First-principles data

Within hybrid DFT (HSE06), K<sub>3</sub>PaTa<sub>2</sub>O<sub>9</sub> (#164) is found to have a calculated minimum vertical gap between the valence and conduction bands of 4.54 eV, a calculated fundamental gap including spin–orbit effects of 4.21 eV and a calculated direct band gap with SOC of 4.28 eV.